{"compound": "Cu₅Pd₄", "space_group": "Immm", "system": "neutral V(Cu) (next to 8 Cu and 4 Pd), 27-atom cell, Cu-rich growth conditions", "method": "SevenNet-0 (machine-learned potential)", "ΔE_f [eV]": 0.9}
{"compound": "CsF₄Sb", "space_group": "C2", "method": "SCAN+rVV10", "computed maximum gap around the Fermi energy [eV]": 4.756, "computed E_gap (HOMO-LUMO) [eV]": 4.756}
{"compound": "GeSi₇Sn₄", "space_group": "Cm", "system": "neutral V(Sn) (site 4 of 4), 36-site supercell", "method": "vdW-DF-cx", "N(E) within ~0.4 eV of E_F [states/eV per atom]": 0.131}
{"compound": "CdInPSe(11-20) slab", "space_group": "R3m", "system": "film 8.4 angstroms in thickness", "method": "HSE", "conduction band minimum below the vacuum level [eV]": 3.9}